First-principles data

K2HOBr (space group P21/m), (100) surface, 6.3 Å film
functional: r²SCAN
ionization energy: 4.72 eV

Sc6GeAs2Te3 (space group P-1)
functional: r²SCAN
density of states within about 0.4 eV of the Fermi level: 0.381 states/eV per atom

YAlN2 (space group Pna21), (0 1 0) face, 10.5 Å thick
functional: r2SCAN+D3(BJ)
remark: doubtful: it includes the strain energy of another functional's geometry
surface energy: 1.77 J/m²

TiRuIrAl, (110) film, about 11 Å thick, with Ga for the outermost Al
functional: GGA-PBEsol
density of states within about 0.2 eV of the Fermi level: 0.490 states/eV per atom

Ba2PdAu3Ga4 (space group P-4m2), neutral Ga vacancy (site 2 of 3), 30-atom cell, from the pure elements
functional: GGA-PBEsol
formation energy: 1.14 eV

Cd2HgSe2Te (space group Imm2), (0 1 0) face, 11.1 Å thick
functional: r²SCAN
ionization energy: 5.53 eV

Ca2PbBr6 (space group C2/m)
functional: SevenNet-l3i5+D3(BJ) (machine-learned potential)
lowest optical phonon at the zone centre (negative if imaginary): 15.42 cm⁻¹

Zr6In2N (space group Fm-3m)
functional: optPBE-vdW
computed band gap: 0.00 eV

ScNbC2 (space group P63/mmc), W replacing Sc, on 1 of 8 sublattice sites
functional: optPBE-vdW
substitution energy: 0.70 eV

CaAg2S2 (space group P-3m1), (11-20) surface, 10.3 Å film
functional: MS2
electron affinity: 3.66 eV

BaSr2Pd (space group Cmcm), (0 0 1) face, 20.7 Å thick
functional: GGA-PBEsol
work function: 2.50 eV

RbZnI3 (space group C2/m), (001) surface, 17.5 Å film
functional: GGA-PBEsol
surface energy: 0.05 J/m²

Pd8Al (space group I4/mmm)
functional: MEAM (force field)
shear modulus (Hill average): 45.57 GPa
Young's modulus (Hill average): 126.7 GPa
elastic constant C11: 277.0 GPa
elastic constant C12: 123.9 GPa
elastic constant C13: 172.9 GPa
elastic constant C33: 228.9 GPa

Sn2PbMg2Se2Te3 (space group Immm)
functional: HSE
volume: 28.3 Å³ per atom

Mg5ZnO6 (space group R32), neutral missing Mg atom (site 1 of 2), supercell of 48 atoms
functional: r²SCAN
remark: doubtful
net spin moment of the cell: 0.000 μB

Li2HfBr6 (space group P-31m), neutral missing Li atom, 27-atom host supercell, chemical potentials taken from the elemental phases
functional: rev-vdW-DF2
formation energy: 4.06 eV

SrCu2O3 (space group Cmmm)
functional: vdW-DF-cx
density of states within about 0.4 eV of the Fermi level: 0.304 states/eV per atom

Zr2VN2 (space group C2/m), (1 0 0) face, 9.0 Å thick
functional: GGA-PBEsol
surface energy: 2.90 J/m²

MgHfZn2 (space group Fm-3m), Cu replacing Mg, on 1 of 8 sublattice sites
functional: r2SCAN+SOC
substitution energy: 0.34 eV

Ti4Ru5Si (space group P4/mmm)
functional: PET-OMAD-S (machine-learned potential)
formation energy: -0.77 eV per atom

Y6Ru5Ag, (001) surface slab, film thickness ~7 Å, {110}-oriented with respect to the parent cubic axes
functional: HSE
computed band gap: 0.00 eV

triclinic CaGe2O5, In replacing Ge (site 1 of 3), on 1 of 8 sublattice sites
functional: optB88-vdW
net spin moment of the cell: 1 μB
largest spin moment on one atom: 0.219 μB

Sr2ZrTiO6 (space group C2/m), neutral Ti-on-Sr antisite, 30-atom cell
functional: r²SCAN
mean outward shift of the defect site's first shell of neighbours: -0.472 Å
largest shift of a host atom: 0.730 Å

TaRu3Co2Al4 (space group Amm2), (0 1 0) face, 6.3 Å thick
functional: GGA-PBEsol
work function: 4.77 eV